Ga2S3 (Iba2) was studied in r²SCAN, where its volumetric mass density equals 3.45 g/cm³, its energy relative to the most stable decomposition products equals 49 meV atom⁻¹ and its atomisation energy per atom equals 3.67 eV/atom. When Ga2S3 (Cc) is measured, the cohesive energy is 3.92 eV per atom (heats of formation). When Ga2S3 (monoclinic, wurtzite superstructure, Cc) is measured, the density is 3.77 g/cm³.

NbO₁₆Sb₅Ta₂ (P1̄) was studied in r²SCAN, where its formation energy from the elements equals -2.16 eV/atom.

Within r²SCAN, Ba₂GeSe₃ (P3₁) is found to have a shear modulus of elasticity of 15 GPa and a Young's modulus (Y) of 39 GPa.

Within r²SCAN, HfN₄ScTi₂ (C2/m) is found to have a volume of 10.5 A^3/atom.

Within r²SCAN, the (102) facet of Cs₁₃Ge₁₆LiMg (P2₁/c) is found to have a surface energy σ of 0.24 J/m^2.

Within r²SCAN, OsB (P-6m2) is found to have a shear modulus of elasticity of 233 GPa and a Young's modulus (Y) of 578 GPa.

CsLiBa2La4NF15 (Cmmm) was studied in HSE, where its computed VBM–CBM gap equals 4.75 eV.

Co₈Ge₈Li₃Ti₃V₅ (R3m) was studied in r²SCAN, where its volume equals 13.0 A^3/atom.

Within r2SCANh, HfMgN₂ (I4₁/amd) is found to have a computed smallest direct band-gap energy Eg,dir of 1.81 eV, a computed band gap with SOC of 1.74 eV, a volumetric mass density of 8.62 g/cm³ and an energy relative to the most stable decomposition products of -169 meV atom⁻¹.

Within r²SCAN, LiCu5Mg3Zn4Al4Se16 (P1) is found to have a formation energy from the elements of -0.88 eV/atom.

Within HSE, zinc pyroarsenate (Zn₂As₂O₇) (C2/c) is found to have a computed smallest direct band-gap energy Eg,dir of 4.32 eV and a computed band gap with SOC of 4.20 eV.

Within r²SCAN, GaGeTi₄ (P6̄m2) is found to have a volumetric mass density of 5.86 g/cm³, an energy relative to the most stable decomposition products of 27 meV atom⁻¹, an atomisation energy per atom of 4.78 eV/atom and a density of states at the Fermi level of 0.63 per eV per atom.

Within r2SCAN+rVV10, neutral V_Ag in Ag₂GaInSe₂Te₂ (C2) is found to have a total magnetic moment change ΔM upon vacancy formation of 0.00 μ_B.

The (001) surface of PbHg10Ge4Te20 (I-4) was studied in r²SCAN (remark: may be polar), where its surface energy σ equals 0.21 J/m^2.

orthorhombic magnesium silicon nitride (Pna2₁) was studied in r2SCAN+rVV10, where its volumetric mass density equals 3.16 g/cm³, its energy relative to the most stable decomposition products equals -215 meV atom⁻¹ and its atomisation energy per atom equals 5.48 eV/atom. Experimentally, it has a density of 3140 kg/m³ (ceramic, 300 K).

Within r²SCAN, AlCaMg₃NO₄ (R3m) is found to have a formation energy from the elements of -2.60 eV/atom.

Within a learned potential (on structures that it relaxed and DFT didn't), Li3NbO4 (I-42m) (ion: H, by: interstitial, directions: 3) is found to have a MLFF-predicted migration energy Em for 3D diffusion of H_i of 0.42 eV.

Within r²SCAN, the (100) surface of GaV3O9 (C2/c) is found to have a surface energy σ of 0.65 J/m^2.

Li₄₇NO₂₃Tc (Pm) was studied in r²SCAN, where its volume equals 8.0 A^3/atom.

Zr8Ga3Ge11BiTe (Amm2) was studied in r²SCAN, where its volumetric mass density equals 7.52 g/cm³ and its density of states at the Fermi level equals 0.264 per eV per atom.

Within HSE, CsNbO₆Te (Imma) is found to have a formation energy from the elements of -1.93 eV/atom.

Within r²SCAN, cobalt digermanide (CoGe₂) (I4/mcm) is found to have a volume of 13.7 A^3/atom.

The (123̄8) facet of AlCoMo₄Ti₂ (R3̄m) was studied in r²SCAN, where its workfunction equals 4.00 eV.

Within r²SCAN, MoO₅Po (P1̄) is found to have a bulk elastic modulus of 56 GPa.

Within r²SCAN, RbS₂Sm (R3̄m) is found to have a formation energy from the elements of -2.14 eV/atom.

MoTe6O6F30 (P-1) was studied in G0W0 with spin-orbit coupling, where its computed VBM–CBM gap equals 5.38 eV.

The (101) facet of B₂PrRu₂ (Fddd) was studied in r²SCAN, where its workfunction equals 3.62 eV.

LaIn3Te6 (P4/ncc) was studied in r2SCAN+rVV10, where its formation energy from the elements equals -0.74 eV/atom.

Within r2SCAN+rVV10, Cuᵢ in Cd₃SeTe₂ (Cc) is found to have a V(host + one Cu atom) − V(host) of 17.8 Å³.

The (110) surface of Ca2GeSiN4 (I-4) was studied in band alignment in G0W0 (on r2SCAN's bands), where its G₀W₀ ionization energy (IE) of the lowest-energy facet equals 5.82 eV and its EA (G0W0, most stable surface) equals 0.37 eV.

Within HSE, Ca₂N₈Si₅ (Cc) is found to have a formation energy from the elements of -1.29 eV/atom.

Within HSE06+D3, AsLi₂Rb₃Te₂Zn (Pmmn) is found to have a total magnetic moment per atom of 0.00 μ_B/atom.